DFT results

trigonal Sc3C2F (#164), (11-20)-oriented surface, thickness t = 6.6 Å by HSE → EA 2.1 eV
trigonal ReSSe (#164), two-dimensional structure, 2L by PBE+D3(BJ) → avg. NN distance r_NN 2.441 angstrom, distance between the outermost atomic planes 9.939 angstrom, average interlayer distance d 6.379 angstrom